According to r2SCAN+rVV10, Ga3Te2 (space group C2/m, No. 12) has a cell volume per atom of 28.8 Å³/atom. At the r2SCAN level, NiAl3Ge (space group R3m, No. 160) shows a cell volume per atom of 16.5 Å³/atom. At the r2SCAN level, Nb4Mn2FeBe6 (space group R-3m, No. 166) shows a cell volume per atom of 12.3 Å³/atom. At the r2SCAN+rVV10 level, Cu3GaTe4 (space group I-42m, No. 121) shows a cell volume per atom of 25.6 Å³/atom. At the r2SCAN+rVV10 level, ZrZnBi2 (space group P2/m, No. 10) shows a cell volume per atom of 23.9 Å³/atom. At the r2SCAN level, Ca4Y2Mn3Al9 (space group P-3m1, No. 164) shows a cell volume per atom of 20.9 Å³/atom. At the r2SCAN level, Ca2GaSnN3 (space group P-1) shows a cell volume per atom of 14.9 Å³/atom. At the r2SCAN+rVV10 level, V3As7 (space group P-3m1) shows a cell volume per atom of 17.8 Å³/atom. At the r2SCAN level, Li6SrLa4V8O24 (space group P2) shows a cell volume per atom of 10.8 Å³/atom. According to r2SCAN+rVV10, V2AlAs3 (space group C2, No. 5) has a cell volume per atom of 18.5 Å³/atom. According to r2SCAN, Mg8VO9 (space group P-3m1, No. 164) has a cell volume per atom of 9.3 Å³/atom. At the r2SCANh level, Rh2WO6 (space group Pbcn) shows a cell volume per atom of 10.6 Å³/atom.